Cs2SnHgBr6 (Fm-3m), neutral Sn vacancy, 40-atom cell
functional: LDA
remark: doubtful
net spin moment of the cell: 0.000 μB

FrOsF₆ (R3̄), neutral Fᵢ defect, supercell size: 24 atoms
functional: r2SCAN
remark: doubtful: the moment doesn't fit the electron count, so bands are partly filled on this k-mesh
net spin moment of the cell: 9.089 μB
largest spin moment on one atom: 2.179 μB

In2Si2O7 (Fd-3m), W substituting for In, 1 in 8
functional: r²SCAN+rVV10
remark: doubtful: the moment doesn't fit the electron count, so bands are partly filled on this k-mesh
net spin moment of the cell: 1.111 μB
largest spin moment on one atom: 0.634 μB

BiTaO4 (P-1), Co substituting for Ta (site 1 of 2), 1 in 4
functional: r²SCAN+rVV10
net spin moment of the cell: 2 μB
largest spin moment on one atom: 0.969 μB

HfS₃ (P2₁/m), Ir_Hf defect, 12.5% Ir doping
functional: mBEEF
net spin moment of the cell: 0.999 μB
largest spin moment on one atom: 0.330 μB

H₄CoO₂Br₂ (C2/m), neutral Cuᵢ defect, supercell size: 27 atoms
functional: PBEsol
net spin moment of the cell: 8 μB
largest spin moment on one atom: 2.270 μB

Gd₃Cu₃Sb₄ (I4̄3d), neutral v_Gd defect, supercell size: 40 atoms
functional: r2SCAN
remark: doubtful
net spin moment of the cell: 76.98 μB
largest spin moment on one atom: 7.070 μB

tavorite LiCoSO₄F, neutral Hᵢ defect, supercell size: 32 atoms
functional: r2SCAN
net spin moment of the cell: 11 μB
largest spin moment on one atom: 2.532 μB

Cs₈SeCl₅Br₂ (P2/m), two solute atoms far from each other
functional: LDA
net spin moment of the cell: 2 μB
largest spin moment on one atom: 0.839 μB

Mn₅FeNi₄ (P4/m), neutral Fe_Mn defect (8-fold site), supercell size: 30 atoms
functional: HSE06
net spin moment of the cell: 77.98 μB
largest spin moment on one atom: 3.974 μB

HgMnO₃ (R3̄), neutral Hᵢ defect, supercell size: 30 atoms
functional: r²SCAN+rVV10
net spin moment of the cell: 1 μB
largest spin moment on one atom: 3.318 μB

GaAl₅As₄Sb₂ (P3m1), neutral v_Sb defect (site 1 of 2), supercell size: 48 atoms
functional: r2SCAN
remark: doubtful
net spin moment of the cell: 1 μB
largest spin moment on one atom: 0.146 μB

K₄AgAuP₂ (C2/m), neutral v_Ag defect, supercell size: 32 atoms
functional: r²SCAN+D3(BJ)
net spin moment of the cell: 1 μB
largest spin moment on one atom: 0.222 μB

Rb₂KNbO₄ (I4̄2m), neutral v_K defect, supercell size: 40 atoms
functional: optB88-vdW
net spin moment of the cell: 0.997 μB
largest spin moment on one atom: 0.103 μB

In7GaSe6S2 (P3m1), Pb substituting for In (site 2 of 7), 1 in 21
functional: LDA
remark: doubtful
net spin moment of the cell: 0.067 μB
largest spin moment on one atom: 0.010 μB

Na2CoSnO4 (P2/m), Bi substituting for Sn, 1 in 4
functional: r2SCAN
net spin moment of the cell: 13 μB
largest spin moment on one atom: 2.695 μB

Zn₂BiVO₆ (P1̄), Ti_Bi defect, substituted fraction x = 1/4
functional: PBEsol
net spin moment of the cell: 1 μB
largest spin moment on one atom: 0.301 μB

γ-InSe, Fe_Se defect (site 1 of 2), substituted fraction x = 1/14
functional: rVV10
remark: doubtful: the moment doesn't fit the electron count, so bands are partly filled on this k-mesh
net spin moment of the cell: 2.1 μB
largest spin moment on one atom: 2.605 μB

Tl₂AlF₅ (Cmcm), Zn_Tl defect, substituted fraction x = 1/8
functional: LDA
net spin moment of the cell: 1 μB
largest spin moment on one atom: 0.735 μB

BeAg₂GeSe₄ (I4̄), Bi_Se defect, substituted fraction x = 1/16
functional: r2SCAN
net spin moment of the cell: 1 μB
largest spin moment on one atom: 0.209 μB

Cd₆HgTe₇ (R3m), neutral Cd_Te defect (site 2 of 7), supercell size: 42 atoms
functional: vdW-DF-cx
net spin moment of the cell: 0.000 μB
largest spin moment on one atom: 0.000 μB

chalcopyrite MgSiAs2 (I-42d), Rh substituting for Mg, 1 in 16
functional: SCAN+rVV10
net spin moment of the cell: 0.996 μB
largest spin moment on one atom: 0.442 μB

Sr₃Sn₂O₇ (Cmcm), In_Sr defect (5-fold site), substituted fraction x = 1/6
functional: SOGGA
remark: doubtful
net spin moment of the cell: 0.248 μB
largest spin moment on one atom: 0.095 μB

CaAl₂S₂Se₂ (Cccm), neutral v_Ca defect, supercell size: 56 atoms
functional: PBEsol
remark: doubtful
net spin moment of the cell: 0.451 μB
largest spin moment on one atom: 0.028 μB

Mg₆TiO₈ (Fm3̄m), Sb_Mg defect, substituted fraction x = 1/24
functional: LDA
remark: doubtful
net spin moment of the cell: 0.999 μB

Cd₂B₂O₅ (P1̄), Cu_Cd defect (site 2 of 2), substituted fraction x = 1/8
functional: PBEsol
net spin moment of the cell: 1 μB
largest spin moment on one atom: 0.643 μB

Rb₄HCl₂Br (P2/m), neutral v_Rb defect (next to 2 Br, 3 Cl and 1 H), supercell size: 32 atoms
functional: WC
remark: doubtful: the moment doesn't fit the electron count, so bands are partly filled on this k-mesh
net spin moment of the cell: 0.737 μB
largest spin moment on one atom: 0.377 μB

Mg₂MnI₆, neutral v_Mn defect in a sheet, supercell size: 36 atoms
functional: r²SCAN+rVV10
net spin moment of the cell: 13 μB
largest spin moment on one atom: 4.485 μB

ordered Cd₀.₁₂₅Hg₀.₁₂₅Zn₀.₇₅Se (P4̄2m), Sb_Zn defect (site 1 of 3), 16.7% Sb doping
functional: PBEsol
remark: doubtful: the moment doesn't fit the electron count, so bands are partly filled on this k-mesh
net spin moment of the cell: 0.749 μB
largest spin moment on one atom: 0.210 μB

ScAg₂ZnF₇ (Imm2), Cu_Zn defect, substituted fraction x = 1/4
functional: r2SCAN
net spin moment of the cell: 1 μB
largest spin moment on one atom: 0.794 μB

HfZrSn2S8 (C2/m), As substituting for S (next to 1 Hf, 1 Sn and 1 Zr), 1 in 32
functional: r2SCAN
net spin moment of the cell: 1 μB
largest spin moment on one atom: 0.422 μB

Ba2TaRuO6 (Fm-3m), In substituting for Ta, 1 in 4
functional: HSE12s
net spin moment of the cell: 6 μB
largest spin moment on one atom: 1.301 μB